Ca6SnGeO2 (Fm-3m, cubic)
functional: MACE-MPA-0 (machine-learned potential)
transverse sound velocity vt of the polycrystalline aggregate: 3.649 km/s
Debye temperature (elastic): 424.7 K

CoNiSi4, (11-20) film, about 9 Å thick ({110} on the underlying cubic axes), with Pt for the outermost Co
functional: PBE
density of states within about 0.2 eV of the Fermi energy: 0.277 states/eV per atom

WMo (Cmmm, orthorhombic), (100) facet, 6.3 Å thin film
functional: PBE
density of states within about 0.2 eV of the Fermi energy: 1.256 states/eV per atom

Cd4Zn2S3Se3 (P3m1), P substituting for S (site 2 of 3), 1 in 9
functional: PBEsol
calculated widest band gap in the vicinity of the Fermi level: 0.560 eV
calculated electronic gap between occupied and empty levels: 0.000 eV